PBEsol predicts that VFe5Co4 in P4/mmm, no. 123 (remark: doubtful) has an a-axis lattice constant of 2.826 Å, a cell length c of 13.82 Å, a crystallographic density D_x of 8.510 g/cm^3 and a ⟨d_NN⟩ of 2.421 Å. PBE gives Ge2Si3C5 in P3m1, no. 156 ((0001)-plane biaxial strain: +3%) an a-axis lattice constant of 3.253 Å, a cell length c of 12.86 Å, a crystallographic density D_x of 4.079 g/cm^3, a ⟨d_NN⟩ of 1.938 Å, a d_min(Ge–first shell) of 1.993 Å and a longest Ge bond length in the first coordination shell of 2.015 Å. r2SCAN gives Au3Ag4In5 in Cm, no. 8 ((010)-plane biaxial strain: -1.5%) an a-axis lattice constant of 9.426 Å, a cell parameter along the b axis of 5.781 Å, a cell length c of 9.380 Å, a crystallographic density D_x of 11.05 g/cm^3, a ⟨d_NN⟩ of 2.791 Å and a d_min(Au–first shell) of 2.708 Å. Measurements on AuCd (Pm-3m) find a = 3.312 Å (β, bcc, phase stable above 100 °C). Measurements on AuCd (trigonal, P31m) find a density of 14.02 g/cm³ (298 K, X-ray density, X-ray diffraction). r2SCAN gives B2 AuCd in Pm-3m, no. 221 an a-axis lattice constant of 3.353 Å, a crystallographic density D_x of 13.63 g/cm^3 and a ⟨d_NN⟩ of 2.904 Å.